[r2SCAN+rVV10] (0001) face of wurtzite-structure ZnO after hydroxylation, carrying 5.6 OH bridges per nm², surface Zn atom (bonded to 3 O; 1.5 Å below the adsorbate-free surface's top heavy atom) beside reacted AlMe3 (split into C2H6Al (on O) and CH3 (on Zn)), adsorbed at an areal density of 0.92/nm² (remark: the slab has an unscreened polarization field; other products may be lower): minimum bond distance r_min(Zn–O) = 1.91 angstrom, longest Zn–O bond length = 1.93 angstrom